Calculated properties

short-circuited Mo(110)/Hf0.5Zr0.5O2(001)/Mo(110) capacitor with a polar Pca2_1 film, ordered-alloy slab of 8 cation planes, bcc Mo strained to fit the slab, abrupt single-domain approximation, polarization with respect to cubic fluorite, 1/2 O introduced per terminating cation at the upper interface by PBEsol on r²SCAN+rVV10 geometries (remark: not checked against measurements) → average electron barrier of the two contacts, poled up minus poled down 0.13 eV, energy of the up-polarized state relative to the down-polarized state -0.15 J/m2